Computed values

Crystal & Space group & Case & Theory & Ionisation energy [eV] \\
\hline
brannerite-type zinc metavanadate & C2/m & (201) facet, O-terminated, with O beneath, from the bulk band edges & hybrid DFT (HSE06) & 9.46 \\
BaH$_4$Mg & Cmcm & (100) facet, BaH4Mg-terminated, with BaH4Mg beneath, from the bulk band edges & DFT (r2SCAN) & 3.56 \\
BaCuP2O7 & P-1 & (01-1) surface, ending in O over O, Ba and CuPO2, from the bulk band edges & hybrid DFT (HSE06) & 7.49 \\
Sr4RhO6 & R-3c & (02-21) surface, ending in O (out of Sr2O2) over O and Sr2Rh, from the bulk band edges & hybrid DFT (HSE06) & 5.21 \\
BiCaFO$_2$ & P2$_1$/m & (001) facet, Bi-terminated, with O beneath, from the bulk band edges & DFT (r2SCAN) & 4.72 \\
GaNb$_2$Rh$_2$Sb & I$\bar{4}$2d & (001) facet, Nb$_2$GaSb-terminated, with 2 Rh beneath, from the bulk band edges & DFT (r2SCAN) & 4.53 \\
B$_2$Ge$_2$O$_8$Sr & Pnma & (101) facet, terminated by 2 O, with Sr beneath, from the bulk band edges & DFT (r2SCAN) & 7.09 \\
chalcocyanite (copper sulfate) & - & (110) facet, O-terminated, with 2 O beneath, from the bulk band edges & hybrid DFT (HSE06) & 9.36 \\
CuTi(PO4)2 & P21/m & (010) surface, ending in O over O and CuTiP2O4, from the bulk band edges & hybrid DFT (HSE06) & 9.28 \\
HgRb$_6$Se$_4$ & P6$_3$mc & (10$\bar{1}$0) facet, terminated by 2 Rb, with Se beneath, from the bulk band edges & r2SCAN+rVV10 & 3.45 \\
BiLa$_3$O$_3$ & C2/m & (100) facet, O-terminated, with La$_2$Bi beneath, from the bulk band edges & hybrid DFT (HSE06) & 2.56 \\
F$_3$Mg$_3$N & Pm$\bar{3}$m & (210) facet, Mg$_2$NF-terminated, with MgF$_2$ beneath, from the bulk band edges & hybrid DFT (HSE06) & 5.76 \\
nickel gallate & Imma & (011) facet, terminated by half a layer of Ni$_2$Ga, with O beneath, from the bulk band edges & hybrid DFT (HSE06) & 5.75 \\
Fe$_2$O$_9$Sr$_3$W & C2/m & (001) facet, terminated by half a layer of Fe$_2$O$_2$, with O beneath, from the bulk band edges & hybrid DFT (HSE06) & 5.75 \\
FeSe2 & Pa-3 & (110) surface, ending in half a plane of Se over FeSe and Se, from the bulk band edges & hybrid DFT (HSE06) & 6.05 \\
Ag2CdGeTe3Se & Cm & (010) surface, ending in AgTe over AgTe, from the bulk band edges & hybrid DFT (HSE06) & 5.71 \\